## WMoSSe3 (space group P21/m)
r²SCAN+D3(BJ) results
atomic volume: 19.9 Å³ per atom

## RuCo4NiGa2 (space group R-3m), using the RuCo4NiAl2 cell parameters
DFT (PBEsol) results
net magnetic moment μ: 0.85 μB per atom

## chromium selenide bromide (CrSeBr) (space group C2/m), spiral magnetic structure, 120° turn angle
DFT (PBEsol) results
net magnetic moment μ: 0.00 μB per atom

## MnCo5Ga2 (space group I4/mmm), (110)-plane biaxial strain: +1%
r2SCAN meta-GGA results
net magnetic moment μ: 1.30 μB per atom

## Ni2CuIn5 (space group Imm2), at 4 GPa
WC results
mean density of states in a window of roughly ±0.2 eV centred on E_F: 0.432 states/eV per atom

## In3Al3P5Sb (space group P3m1)
r2SCAN meta-GGA results
lattice constant a: 4.081 angstrom
c: 20.24 angstrom
ρ: 3.995 g/cc
average nearest-neighbor distance ⟨d_NN⟩: 2.467 angstrom
min. Al–1NN distance: 2.357 angstrom
longest Al–X distance (X = first-shell neighbor): 2.648 angstrom

## MoRuSi (space group P-6m2), using the MoRuGe cell parameters
r2SCAN meta-GGA results
average nearest-neighbor distance ⟨d_NN⟩: 2.566 angstrom
Si-site bond length averaged over the 3 nearest neighbours: 2.442 angstrom

## SrIrPd (space group Imma), using the SrIrNi cell parameters
AM05 results
mean density of states in a window of roughly ±0.2 eV centred on E_F: 0.582 states/eV per atom

## Ti3Si5C8 (space group P3m1), (11-20)-plane biaxial strain: +2%
r2SCAN meta-GGA results
atomic volume: 11.7 Å³ per atom

## TaV8Mo (space group C2/m)
r2SCAN meta-GGA results
atomic volume: 14.0 Å³ per atom

## Ni4InSn2Sb (space group Pmm2)
PET-OMat-S (machine-learned potential) results
minimum optical phonon frequency ω_min at the Γ point (imaginary modes negative): 58.91 cm⁻¹

## Sr10N4SeS3 (space group P1), (010)-plane biaxial strain: -2%
r²SCAN+D3(BJ) results
computed bandgap: 1.16 eV

## Sb2Sc2Se3Te3 (space group R3m), (0001)-plane biaxial strain: -1.5%
HSE06+D3 results
lattice constant a: 3.979 angstrom
c: 59.22 angstrom
ρ: 5.848 g/cc
average nearest-neighbor distance ⟨d_NN⟩: 2.812 angstrom
min. Se–1NN distance: 2.658 angstrom
longest Se–X distance (X = first-shell neighbor): 3.077 angstrom

## Ba2Ca2Zn2AsPBi2 (space group Cm), at p = 3 GPa
r2SCAN meta-GGA results
atomic volume: 27.7 Å³ per atom

## CuCrTe2 (space group R-3m), at p = 2 GPa
DFT (PBEsol) results
mean density of states in a window of roughly ±0.2 eV centred on E_F: 0.300 states/eV per atom
mean Fermi speed: 3.017 10⁵ m/s
spin polarization near the Fermi level: 19.00 %
largest single-site spin moment (m_max): 2.941 Bohr magnetons

## GeSi5 (space group P2/c)
MACE-MPA-0 (machine-learned potential) results
atomic volume: 20.9 Å³ per atom